When orthorhombic Ga₂Al₄P₃Sb₃ (Pmm2) is calculated with HSE06, the mean atomic volume is 24 Å3/atom.
When Mn2CuAl5 (Amm2) is calculated with r2SCAN, the total magnetic moment per atom is 0.6 Bohr magnetons per atom.
When cubic FrKGaAgCl₆ (F4̄3m) is calculated with PET-MAD-S 1.6 (machine-learned potential), the bulk modulus B is 33 GPa.
We ran r2SCAN+D3(BJ) on hexagonal PF₃ (P6₃) (external pressure of 2 GPa) and found that its mean atomic volume is 14 Å3/atom.
We ran PBEsol on R-Nb2O5 (C2/m) (+1.5% biaxial strain in the (100) plane) and found that its m_e* is 0.69 m_e. In experiments on unstrained Nb2O5 (phase not stated), the electron mass is 3 m_e (density-of-states).
When hexagonal MoRuGe (P6̄m2) is calculated with MACE-MPA-0 (machine-learned potential), the C44 is 45.67 GPa, the VRH Poisson's ratio is 0.403, the longitudinal acoustic velocity (polycrystalline average) is 6.181 km/s, the shear sound speed (polycrystalline) is 2.490 km/s and the elastic-constant Debye temperature T_D is 342.5 K.
We ran DD-RSH-CAM on K2NiF4-type Ca2GeO4 (I4/mmm) and found that its calculated direct band gap is 7.132 eV and its median of the optical transition energies is 12.97 eV.
We ran PET-OMat-S (machine-learned potential) on cubic Ti₆NiAl (Pm3̄) and found that its Hill shear modulus is 45.13 GPa, its isotropic Young's modulus in the Voigt–Reuss–Hill (VRH) scheme is 119.5 GPa, its C11 is 200.0 GPa, its C12 is 69.56 GPa, its C44 is 35.14 GPa and its VRH Poisson's ratio is 0.324.